crystal; space group; case; functional; remark; result
WNi₆Sn; P4/mmm, tetragonal; -; PBEsol; -; "c33 288.7 GPa; c44 92.92 GPa; Hill-averaged Poisson ratio 0.329; longitudinal wave velocity of the polycrystalline aggregate 5.404 km/s; S-wave velocity of the polycrystalline material 2.729 km/s; Debye temperature from elastic constants 397.7 K"
Zr3Bi2; R-3m; -; PET-OMat-S (machine-learned potential); -; bulk elastic modulus 75 GPa
W3Mo; P4/mmm; -; r2SCAN; -; bulk elastic modulus 308 GPa
MgLa₂Y; P4mm, tetragonal; -; r2SCAN; -; "density of states within about 0.2 eV of the Fermi energy 1.269 states/eV per atom; average vF 2.757 10⁵ m/s; free-carrier plasma energy averaged over all directions 3.329 eV; unscreened plasma energy in the basal plane 3.398 eV; c-axis Drude plasma frequency 3.185 eV; mean ρ0 × λ over crystal directions 15.46 10⁻¹⁶ Ω m²"
KScSeTe; R3m; -; PBEsol; -; frequency of the lowest Γ-point optical mode (negative values denote imaginary frequencies) 98.88 cm-1
Ba₄AsSe₂Br; P2/m, monoclinic; -; PBEsol; -; frequency of the lowest Γ-point optical mode (negative values denote imaginary frequencies) 48.36 cm-1
calcium thioaluminate; R3̄m, rhombohedral; +3% shear strain between [1-100] and [0001]; HSE06+D3; without LO-TO splitting; highest-frequency Γ mode without LO–TO splitting 601 cm-1
ordered Ba₀.₅Sr₀.₅SO₄; R3̄, rhombohedral; at 15 GPa; vdW-DF-cx; without LO-TO splitting; highest-frequency Γ mode without LO–TO splitting 1125 cm-1
TiNb2TaC3; R3m; -; r2SCAN; -; atomic volume 12.2 Å³ per atom
Ti₄Zr₃VGe₄; I4̄2m, tetragonal; -; HSE12s+SOC; -; calculated Eg 0.00 eV
silicon(IV) sulfide; P2₁/c, monoclinic; -; HSE06+D3(BJ); -; calculated Eg 3.92 eV
Li₂GaO₂F; P3̄m1, trigonal; -; PBEsol; doubtful; mh* (harmonic average over directions) 1.367 m₀
ordered MoGe₀.₂₅Sn₀.₇₅; P4̄3m, cubic; -; PET-OMat-S (machine-learned potential); without LO-TO splitting; highest-frequency Γ mode without LO–TO splitting 237 cm-1
Zr₃RhNi₂; P4/mmm, tetragonal; -; PBEsol; -; bulk elastic modulus 160 GPa
La₂CoRh₂Ni; C2/m, monoclinic; -; MACE-MPA-0 (machine-learned potential); -; bulk elastic modulus 110 GPa
InSc₃O₆; R3̄, rhombohedral; -; r2SCAN; doubtful; CBM effective mass 1.11 m₀